First-principles data

## gas-phase dissociation SiMe3(NEt2) → SiMe3 + NEt2
B2GP-PLYP-D3(BJ)//ωB97X-D3(BJ) results
remark: not checked against measurements
bond dissociation energy at 0 K: 4.02 eV

## gas-phase reaction (ZnCl2)2 → 2 ZnCl2
r2SCAN-D4//ωB97X-D3(BJ) results
remark: not checked against measurements
bond dissociation energy at 0 K: 0.95 eV

## unimolecular gas-phase decomposition of PH2(CF3) to PH2 + CF3
ωB97M-V//ωB97X-D3(BJ) results
remark: not checked against measurements
bond dissociation energy at 0 K: 3.16 eV

## gas-phase dissociation AlMe(OSiMe3) → AlMe + OSiMe3
PBE0-D3(BJ)//ωB97X-D3(BJ) results
remark: not checked against measurements
bond dissociation energy at 0 K: 4.19 eV